Computed values

According to r2SCAN+U shifted to the HSE06 gap, Mn3Fe2Nb(PO4)6 (space group P1) has a n(0) of 1.84, an electronic dielectric constant of 3.39, an index of refraction n for 589 nm light of 1.93, a long-wavelength birefringence of 0.133, a Δn at 589 nm of 0.207 and a direct absorption edge (α = 1 μm⁻¹) of 2.34 eV.
According to r²SCAN, Ca4SiP (space group P4/mmm) has an electron occupation of the 3p subshell per silicon atom of 4.5, a centroid of the occupied Si 3p PDOS (E_F = 0) of -1.79 eV, an electron occupation of the 3p subshell per phosphorus atom of 4.9 and a centroid of the occupied P 3p PDOS (E_F = 0) of -3.15 eV.
At the r2SCAN+rVV10 level, Rb3K2NpS6 (space group C2/m) shows an EFG tensor eigenvalue V_zz for K of 1.63 ×10²¹ V/m², a η of the EFG at K of 0.24, a K quadrupolar coupling magnitude of 2.38 MHz and a highest ν_NQR(K) of 1.20 MHz.
According to r2SCAN+rVV10, InPS4 (space group C2221) has an electron DOS effective mass of 0.73 m0, a CB effective density of states at 300 K of 1.6e+19 cm^-3, a CB1–CB2 separation of 0.01 eV, an effective mass (holes) of 1.1 m0, a hole DOS mass m_dh of 1.0 m0 and an effective density of states for holes at T = 300 K of 2.6e+19 cm^-3.
According to r2SCAN+rVV10, Cs2CuI2Cl4 (space group I4/mmm) has a mean atoms-in-molecules (AIM) basin volume for Cs of 37.6 Å³, a mean atoms-in-molecules (AIM) basin volume for Cu of 11.2 Å³, a mean atoms-in-molecules (AIM) basin volume for I of 40.4 Å³ and a mean atoms-in-molecules (AIM) basin volume for Cl of 30.3 Å³.
At the r2SCAN+rVV10 level, Ba6Rh2As (space group C2/m) shows a bulk resistivity times mean free path along the axis where the product is largest of 123 ×10⁻¹⁶ Ω m² and a spin polarization of the current of 2 %.
According to r²SCAN, Ni2Pd6Au3 (space group P-1) has an EFG tensor eigenvalue V_zz for Ni of -5.09 ×10²¹ V/m², a η of the EFG at Ni of 0.44, a Ni quadrupolar coupling magnitude of 19.9 MHz and a highest ν_NQR(Ni) of 10.3 MHz.
At the r²SCAN level, CsAc(CO3)2 (space group C2/c) shows a m_h* (2° from c) of 4.0 m0, a m_h at 2° to the (100) plane normal of 24 m0 and a m_h* along b of 27 m0.
According to r²SCAN, TaNbVRu (space group P4mm) has a NN Nb–V separation of 2.71 angstrom, a NN Ta–V separation of 2.72 angstrom and a NN Ta–Ru separation of 2.73 angstrom.
At the r2SCAN shifted to the HSE06 gap level, Y(SeO3)2 (space group P21/c) shows a direct absorption edge (α = 10 μm⁻¹) of 1.53 eV and a η_max of an ideal 0.5 μm thick solar cell (direct transitions only) of 30.3 %.
At the r2SCAN+rVV10 level, SrSe3 (space group Pc) shows an elastic constant C44 of 20.8 GPa, an elastic constant C55 of 10.0 GPa, an elastic constant C66 of 12.3 GPa, an elastic constant C15 of -5.1 GPa, an elastic constant C25 of 1.8 GPa and an elastic constant C35 of 2.5 GPa.
According to r²SCAN, CaYPdAu (space group Amm2) has an imaginary part of the interband dielectric function at 0.5 eV of 35, an imaginary part of the interband dielectric function at 0.75 eV of 49, an imaginary part of the interband dielectric function at 1 eV of 37, an imaginary part of the interband dielectric function at 1.25 eV of 26, an imaginary part of the interband dielectric function at 1.5 eV of 14 and an imaginary part of the interband dielectric function at 2 eV of 12.
At the r2SCAN+U+rVV10 level, Cs2NaWCl6 (space group Fm-3m) shows an energy above the convex hull of 0.0 meV/atom and a density of 4.09 g/cm³.
At the r²SCAN level, Rh2Pt2Cu (space group C2/m) shows an elastic constant C44 of 132 GPa, an elastic constant C55 of 82.6 GPa, an elastic constant C66 of 115 GPa, an elastic constant C15 of 20.2 GPa, an elastic constant C25 of 3.3 GPa and an elastic constant C35 of -14.8 GPa.
According to r2SCAN+U shifted to the HSE06 gap, MgNi2O4 (space group P-1) has a n(0) of 2.27, an electronic dielectric constant of 5.16, an index of refraction n for 589 nm light of 2.75, a long-wavelength birefringence of 0.437, a Δn at 589 nm of 1.068 and a direct absorption edge (α = 1 μm⁻¹) of 2.09 eV.
According to r²SCAN, AgCrHfS4 (space group P2) has a hole effective mass at 12° from [10−1] of 0.54 m0, a hole effective mass at 16° from [101] of 0.61 m0 and a m_h* along b of 4.4 m0.
At the r²SCAN level, HfRh2Ir (space group P4/mmm) shows a lightness (L*) of 78, a color coordinate a* of 13, a color parameter b* of 4 and a chroma (C*_ab) of 14.
According to r²SCAN, Y2Pd3ZnAl4 (space group P-4m2) has an orbital-resolved DOS at E_F for Y 4d (eV⁻¹ per Y atom) of 1.05, an orbital-resolved DOS at E_F for Pd 4d (eV⁻¹ per Pd atom) of 0.25, an orbital-resolved DOS at E_F for Zn 3d (eV⁻¹ per Zn atom) of 0.017 and an orbital-resolved DOS at E_F for Al 3p (eV⁻¹ per Al atom) of 0.66.
At the r2SCAN+rVV10 level, Mg(ClO4)2·4H2O (space group C2/m) shows an EFG tensor eigenvalue V_zz for Mg of 1.92 ×10²¹ V/m², a η of the EFG at Mg of 0.26, a Mg quadrupolar coupling magnitude of 9.24 MHz, a highest ν_NQR(Mg) of 2.73 MHz, an EFG tensor eigenvalue V_zz for Cl of -1.49 ×10²¹ V/m² and a η of the EFG at Cl of 0.44.
At the r2SCAN shifted to the HSE06 gap level, Sr2BiAmO6 (space group P21/c) shows a n(0) of 2.65, an electronic dielectric constant of 7.05, an index of refraction n for 589 nm light of 2.92, a long-wavelength birefringence of 0.158, a Δn at 589 nm of 1.425 and a direct absorption edge (α = 1 μm⁻¹) of 1.71 eV.
According to r²SCAN, Cu7Au3Ga4 (space group C2/m) has an electronic density of states at the Fermi level N(E_F) of 0.28 per eV per atom.
According to r2SCAN+rVV10, Cs2UNpS4 (space group P2/m) has a magnetization M of 0.0 Bohr magnetons per atom.
At the r²SCAN level, HfPt2Au (space group P4/mmm) shows a 400–700 nm absorption cross section per volume of a sphere in water in the small-particle limit of 10 μm²/μm³ and a 700–1350 nm absorption cross section per volume of a sphere in water in the small-particle limit of 5.4 μm²/μm³.
At the r²SCAN level, Ba2Ag3Au4In (space group P-4m2) shows an orbital-resolved DOS at E_F for Ba 5d (eV⁻¹ per Ba atom) of 0.42, an orbital-resolved DOS at E_F for Ag 4d (eV⁻¹ per Ag atom) of 0.033, an orbital-resolved DOS at E_F for Au 5d (eV⁻¹ per Au atom) of 0.057, an orbital-resolved DOS at E_F for In 5s (eV⁻¹ per In atom) of 0.054 and an orbital-resolved DOS at E_F for In 5p (eV⁻¹ per In atom) of 0.74.
According to r2SCAN + SOC, alpha-CdIn2Se4 has a magnitude of the valence-band spin splitting of 0.00 meV, a spin-splitting coefficient α_VB of 0.06 eV Å and a spin splitting of the conduction band of 0.00 meV.
At the r²SCAN level, Sc2ZrNi4Ge2Si2 (space group Immm) shows an average volume per atom of 14 Å3/atom.
At the r²SCAN level, Pr2NiGa12 (space group P4/nbm) shows an EFG tensor eigenvalue V_zz for Ni of -1.36 ×10²¹ V/m², a η of the EFG at Ni of 0.00, a Ni quadrupolar coupling magnitude of 5.33 MHz and a highest ν_NQR(Ni) of 2.67 MHz.
According to r2SCAN+rVV10, SrLaSeS (space group R3m) has a bulk modulus K of 64 GPa.
At the r²SCAN level, Y3Rh2IrSn3 (space group P-62m) shows an elastic constant C11 of 142 GPa, an elastic constant C12 of 91.0 GPa, an elastic constant C13 of 128 GPa, an elastic constant C33 of 91.0 GPa and an elastic constant C44 of 48.3 GPa.
According to r²SCAN, VMnRuRh (space group F-43m) has a real permittivity ε′ at 633 nm of -0.21 and an imaginary permittivity ε″ at 633 nm of 46.
According to r2SCAN+rVV10, Li2SrOsCl8 (space group P-1) has an energy above the convex hull of 77 meV/atom, a cohesive energy of the solid of 3.67 eV atom⁻¹, a density of 3.33 g/cm³ and a ΔH_f (incl. SOC) of -1.652 eV atom⁻¹.
According to r²SCAN, Ca2CuZn4Si3 (space group P-4m2) has an average Bader charge of Ca of 1.39 e, an average Bader charge of Cu of -0.28 e, an average Bader charge of Zn of -0.08 e and an average Bader charge of Si of -0.73 e.